At the r2SCAN meta-GGA level, CeIrGa (Pnma) (remark: the magnetic order is undecided) shows a max. atomic moment of 0.23 μB, a magnetization of 0.05 T, an abs(P(E$_{F}$)) of 52 % and a ferromagnetic stabilization energy relative to the lowest competing magnetic order of 1 meV per magnetic atom. According to r2SCAN meta-GGA, Sr$_{6}$CaZrB$_{6}$O$_{18}$ (R$\bar{3}$) has a mean atomic volume of 13 Å3/atom. According to r2SCAN meta-GGA, Be15MoO16 (I-43m) (no spin) has a calculated band-gap energy of 0.8 eV. According to HSE06 hybrid DFT, Ga4GeSb2Se (I-4) has a calculated minimum direct energy gap of 0.89 eV and a calculated band gap with SOC of 0.72 eV. According to r2SCAN+rVV10, SnHf$_{2}$Sb$_{3}$ (Pmn2$_{1}$) has an elastic shear modulus of 63 GPa and a modulus of elasticity of 156 GPa. At the r2SCAN meta-GGA level, Y$_{5}$Sb$_{3}$ (P6$_{3}$/mcm) (remark: the magnetic order is undecided) shows a net spin moment of 0.2 Bohr magnetons per atom. According to r2SCAN0, Lu8Y7MnO24 (C2/m, No. 12) has a calculated band-gap energy of 4.3 eV. At the r2SCAN meta-GGA level, V$_{3}$C$_{2}$ (Cmcm) shows a formation energy per atom of -0.6 eV/atom. According to r2SCAN meta-GGA, AlPd$_{8}$ (I4/mmm) has an average energy of a set of vacancies of 1.15 eV. According to RPBE, Co$_{2}$O$_{5}$P(001) (I4$_{1}$/amd) has an E$_{ad}$ of H using RPBE of -0.93 eV. At the r2SCAN+rVV10 level, MgZn3Te4 (I-42m) shows a particle elongation (Gibbs–Wulff construction) of 1, a flatness of the crystal's equilibrium form of 1.02, a proportion of the equilibrium particle surface occupied by the dominant facet type of 64 %, a Wulff-averaged surface energy of 0.44 J/m2, a formation energy at a particle size of 5 nm of -0.538 eV/atom and a Wulff shape sphericity Ψ of 0.91. At the GW (G0W0@r2SCAN) level, Ti$_{7}$Pb$_{16}$SiO$_{32}$ (Cm) (start: r²SCAN) shows a calculated band-gap energy of 4.1 eV. According to r2SCAN meta-GGA, W$_{7}$Sn$_{8}$AuO$_{32}$(01$\bar{1}$) (P1) has a specific surface energy of 0.3 J/m2. According to r2SCAN meta-GGA, InLiSi$_{2}$O$_{6}$ clinopyroxene has a D$_{calc}$ of 4.03 g/cm3, a signed distance to the hull of all other phases (positive above) of 0 meV/atom and an atomisation energy per atom of 5.69 eV/atom. According to r2SCAN meta-GGA, CaGe$_{3}$ (I4/mmm) has a net spin moment of 0.0 Bohr magnetons per atom. According to r2SCAN meta-GGA, a neutral vacant Gd site (Va$_\text{Gd}$) in InGdO$_{3}$ (Ibca) (under gadolinium-rich conditions) has a formation energy E$_{f}$ of 12.7 eV.